Calculated properties

Formula  Space group  Case  Theory  Result
ZrTaC2  R-3m  -  DFT (PBEsol)  density of states within about 0.2 eV of the Fermi energy 0.281 states/eV per atom; mean magnitude of the group velocity on the Fermi surface 7.288 10⁵ m/s
HfGeSi  Fdd2, orthorhombic  in the unit cell of TiGeSi  DFT (PBEsol)  density of states within about 0.2 eV of the Fermi energy 0.273 states/eV per atom